Computed values

According to PBEsol, SnPbSe2 [P4/mmm] has a volume of 27.4 Å³/atom. At the PBE level, rock-salt strontium monotelluride (under an applied pressure of 2 GPa) shows a volume of 35.9 Å³/atom.